Computed values

According to PBEsol, ordered In0.8Al0.2P0.8Sb0.2 (Imm2, No. 44) has a median optical transition energy of 3.769 eV. At the HSE06 level, MgMn4S3Se2 (R3m, No. 160) (remark: not the ground state) shows a mean atomic volume of 24.2 Å^3/atom. According to HSE06, LiAlSe2 (I-42d) has a conduction-band effective mass of 0.39 m_e. According to LDA, AuGaSTe (P3m1, No. 156) (in the InGaSTe lattice) has a calculated bandgap energy of 0.00 eV. According to r2SCAN, pyrochlore Lu2Pt2O7 (biaxially strained by -1.2% in the (111) plane) has a photon energy at which the absorption coefficient reaches 10 μm⁻¹ of 3.224 eV, a R at 589 nm of 22.60 %, a refractive index at 589 nm of 2.813, an optical constant k at λ = 589 nm of 0.000, a refractive index at 193 nm of 1.911 and an optical constant k at λ = 193 nm of 1.258. According to PBEsol, Y3Sc2In2N7 (I4/mmm, No. 139) has a formation energy per atom of -1.31 eV per atom. At the r²SCAN+D3(BJ) level, TaMoS2Se2 (R3m, No. 160) shows a formation energy per atom of -0.98 eV per atom. At the vdW-DF3-opt2 level, MgS (P63mc) (started as P63mc) shows a calculated direct band gap of 3.345 eV.